CdHgZr2S6 (R32) was studied in DFT-PBEsol (remark: doubtful: the cell and its end members may not have kept one structure), where its mixing energy relative to HgZrS<sub>3</sub> and CdZrS<sub>3</sub> in the R-3c structure equals 0.292 meV/atom.